DFT results

the gas-phase dissociative electron attachment e⁻ + Si(SiMe3)F2 → Si(SiMe3)F + F⁻ was studied in B2GP-PLYP-D3(BJ)//ωB97X-D3(BJ) (remark: not checked against measurements), where its thermochemical threshold energy at 0 K equals 2.26 eV.
Within RPBE//r²SCAN+rVV10, the etch reaction CuCl2(s) + 2 PMe3(g) → CuCl2(PMe3)2(g) of bulk CuCl2 [C2/m] (remark: only r2SCAN+rVV10 has a lab check's verdict) is found to have an overall reaction energy per atom removed of -1.36 eV.
Within r²SCAN, a Ga atom (bonded to 4 O at 1.82 to 1.87 Å) (the lower in coupling of 2 such) in amorphous InGaZnO4 (defect-free, quenched sample 7) (remark: such values missed their lab check; a learned potential made the glass) is found to have a quadrupole coupling C_Q of ⁷¹Ga of 7.2 MHz and a field-gradient asymmetry η of 0.55.
the aqueous equilibrium [HfF6]²⁻ + F⁻ ⇌ [HfF7]³⁻ was studied in r²SCAN-D4/SMD//B3LYP-D4 with no outer waters (remark: the same calculation in ωB97M-V/SMD missed its lab check; the method's mean absolute error on like measurements is 8.8 log units), where its log10 of the binding constant at 25 °C equals -1.8.